- Ta/h-BN free-standing monolayer with a pentagon-heptagon grain boundary, tilt angle 21.8°, homoelemental B-B bonds (one Ta atom), landing site when arriving from above, periodic 96-atom sheet: r2SCAN+rVV10 (remark: the cell has a second, opposite boundary) highest occupied level relative to vacuum on the atom side -3.94 eV, bottom empty electronic level, measured from the vacuum level on the side where the atom sits -2.94 eV